DFT results

r2SCAN+rVV10 run on C14H6Br2S4 in P2_1/c, monoclinic finished: ΔE(VB1–VB2) = 0.00 eV